Be$_{15}$Al$_4$O$_{21}$ [Cm] by a fit to the RPA's screening (on r2SCAN's bands) -> screening wavenumber 1.51 Å⁻¹
Ca4BiI5 [C2/m] by a fit to the RPA's screening (on r2SCAN's bands) -> screening wavenumber 1.14 Å⁻¹